Calculated properties

Zr3AlC2 MAX phase (space group P63/mmc) was studied in r²SCAN, where its bulk modulus B equals 150 GPa.
B2Rh2Sr (space group I4/mmm, No. 139) was studied in GGA-PBEsol, where its bulk modulus B equals 100 GPa.
Within r²SCAN, Hf2LiN4Zr (space group P4/mmm, No. 123) is found to have a bulk modulus B of 251 GPa.
Within r²SCAN, ordered LaZr0.5Ti0.5O2N (space group Pc, No. 7) is found to have a bulk modulus B of 170 GPa.
Within r²SCAN, Ti2FeRu (space group Fm-3m) is found to have a bulk modulus B of 216 GPa.
SnTe3Tl4 (space group I4/mcm, No. 140) was studied in r²SCAN+rVV10, where its bulk modulus B equals 34 GPa.
Within r²SCAN, GeNi3 (space group I4/mmm, No. 139) is found to have a bulk modulus B of 214 GPa.
Within r²SCAN+U, BCuO2 (space group I-42d, No. 122) is found to have a bulk modulus B of 223 GPa.
Cr12O17S (space group P2/c, No. 13) was studied in r²SCAN+U, where its bulk modulus B equals 213 GPa.
FeO4Sb (space group Pbcn, No. 60) was studied in r²SCAN+U, where its bulk modulus B equals 177 GPa.
Within r²SCAN, CuMg4Pd3 (space group Im-3m, No. 229) is found to have a bulk modulus B of 96 GPa.
Within GGA-PBEsol, NaCl-type BaPo is found to have a bulk modulus B of 29 GPa.
Within r²SCAN, ReTa3 (space group P4/mmm, No. 123) is found to have a bulk modulus B of 243 GPa.
Li2Mn5O10 (space group P-1, No. 2) was studied in r²SCAN+U, where its bulk modulus B equals 114 GPa.
VW7 (space group Im-3m, No. 229) was studied in r²SCAN+rVV10, where its bulk modulus B equals 312 GPa.
Mg2O6SbTl (space group R3, No. 146) was studied in r²SCAN+rVV10, where its bulk modulus B equals 151 GPa.